Compound  Symmetry  experimental value  Theory  Elastic Debye temperature [K]
NbRu<sub>2</sub>Pt  P4/mmm, No. 123  -  GGA-PBEsol  476.9
GaAlSb2  I-42d  -  PET-MAD-S 1.6 (machine-learned potential)  253.9
KNaZnTe<sub>2</sub>  I-4m2, No. 119  -  WC  133.5
SrGa<sub>2</sub>SiN<sub>4</sub>  I-42m, No. 121  -  GGA-PBEsol  537.9
AgZnScSe<sub>3</sub>  Cm, No. 8  -  GGA-PBEsol  144.1
CoRuPd<sub>4</sub>Al<sub>6</sub>  I4/mmm, No. 139  -  MACE-MPA-0 (machine-learned potential)  408.7
ordered HfSn<sub>0.5</sub>Si<sub>0.5</sub>O<sub>4</sub>  I-4m2, No. 119  -  GGA-PBEsol  447.8
Sr<sub>2</sub>Na<sub>2</sub>NiO<sub>2</sub>Se<sub>2</sub>  I4/mmm, No. 139  -  GGA-PBEsol  335.6
NbPt  P4/nmm, No. 129  -  HSEsol  273.4
CsRbTe  P4<sub>2</sub>/mmc, No. 131  -  PET-OMAD-S (machine-learned potential)  98.90
aluminum oxide  Pnnm, No. 58  Al2O3 (sapphire, R-3c): Debye temperature 980 K (approximate, synthetic sapphire)  GGA-PBEsol  544.0
MgTaAu<sub>2</sub>  P4/mmm, No. 123  -  GGA-PBEsol  245.2
Ag<sub>2</sub>CdGeS<sub>2</sub>Se<sub>2</sub>  C2, No. 5  -  PET-MAD-S 1.6 (machine-learned potential)  188.0
RbKAuBi  P2<sub>1</sub>/m, No. 11  -  BEEF-vdW  100.3
YZnGa<sub>2</sub>  P4/mmm, No. 123  -  HSE  366.1
YRuAl  P-6m2, No. 187  -  GGA-PBEsol  297.9
RbKSe  Pnma, No. 62  -  MACE-MPA-0 (machine-learned potential)  162.8
LiHf<sub>2</sub>N<sub>3</sub>  P-3m1, No. 164  -  GGA-PBEsol  451.4
Hf2ZnN  R-3m  -  r²SCAN  375.2
Ba<sub>2</sub>MgPd  R3m, No. 160  -  GGA-PBEsol  106.1
NiCdGa  Amm2, No. 38  -  GGA-PBEsol  308.4
La2ZrTaGe2  Immm  -  GGA-PBEsol  220.4
K<sub>2</sub>TiH<sub>6</sub>  P-62m, No. 189  -  GGA-PBEsol  515.4
GeTiO<sub>4</sub>  P2/c, No. 13  -  GGA-PBEsol  718.3